GGA-PBEsol run on TaPbSe2 (P-6m2, No. 187), -3% axial strain in the [11-20] direction finished: DOS within ~0.2 eV of EF = 0.406 states/eV per atom, mean Fermi velocity ⟨vF⟩ = 5.086 10⁵ m/s, applied uniaxial stress (σ > 0 for tension) = -4.097 GPa
MACE-MPA-0 (machine-learned potential) run on GaAl3As3Sb (Pmm2, No. 25) finished: bulk modulus = 67 GPa
GGA-PBE run on R-phase BiFeO3, (0001) in-plane biaxial strain of +3% finished: strain along the (0001) plane normal = -1.706 %
HSEsol run on In2GaAlP4 (Cm), -3% biaxial strain in the (001) plane finished: calculated lowest direct band-gap energy E_dir = 1.914 eV
PET-MAD-S 1.6 (machine-learned potential) run on In2GaP3 (I-4m2) finished: atomic volume = 23.8 Å³ per atom
PET-OMat-S (machine-learned potential) run on RuCoNi2Si8 (P2/m, No. 10), (001) in-plane biaxial strain of -1.5% finished: atomic volume = 13.5 Å³ per atom
PBE+D3(BJ) run on ScTaSe2Te2 (P3m1), +2% uniaxial strain along [11-20], other dimensions held finished: E_strained − E_unstrained = 2.248 meV atom⁻¹, applied uniaxial stress (σ > 0 for tension) = 1.670 GPa
r²SCANh run on ScGaAl2N4 (P-42m) finished: calculated lowest direct band-gap energy E_dir = 4.686 eV
PBE+D3(BJ) run on Al8Te3Se3S2 (P3m1) finished: calculated lowest direct band-gap energy E_dir = 1.194 eV
GGA-PBEsol run on M'-YTaO4, (001) in-plane biaxial strain of -3.6%, no out-of-plane cell relaxation finished: conduction-band effective mass = 1.72 m_0
PBE0 run on SiGe (P-6m2), +1.6% biaxial strain in the (0001) plane, other dimensions held finished: calculated lowest direct band-gap energy E_dir = 1.563 eV
GGA-PBE run on Sn5C3 (P-43m) finished: atomic volume = 20.9 Å³ per atom